Calculated properties

In3GaP3As in Pm by HSE06 hybrid DFT => calculated min. direct gap 1.194 eV
Rb2CdCl2Br2 in I4/mmm by DFT-LDA => calculated min. direct gap 3.030 eV
full-Heusler Sr2AuBi, cell parameters taken from Sr2AuSb by DFT (PBEsol) => calculated min. direct gap 0.436 eV
carbon disulphide (CS2) in Cmce, P = 1.5 GPa by GLLB-SC => calculated min. direct gap 4.454 eV